First-principles data

* freestanding (100)-oriented monoclinic Hf0.5Zr0.5O2 (P21/c) thin film with a thickness of 6 cation layers, alternating Hf and Zr planes, 2 HCl adsorbed per 27 Å² cell on each surface: r2SCAN on r2SCAN+rVV10 geometries (remark: not checked against measurements) specific surface energy (mean of both faces, relative to the crystal and free HCl at 0 K) -0.2 J m-2, formation energy relative to monoclinic P21/c bulk and gas-phase HCl at 0 K -48.3 meV per cation, binding energy per adsorbed HCl relative to the pristine film (negative for favorable binding) -1.717 eV
* freestanding (-111)-oriented monoclinic ZrO2 (P21/c) thin film with a thickness of 5 cation layers, NH groups replacing surface oxygen one for one, 2 per 44 Å² on each face: PBEsol on r2SCAN+rVV10 geometries (remark: not checked against measurements) specific surface energy (mean of both faces, relative to the crystal and free NH3 and H2O at 0 K) 1.7 J m-2, energy measured from bulk monoclinic (P21/c) and reservoirs of free NH3 and H2O at 0 K 480.3 meV per cation, substitution energy relative to the clean slab, per O replaced by NH, with NH3 as reactant and H2O as by-product (negative if exothermic) 0.903 eV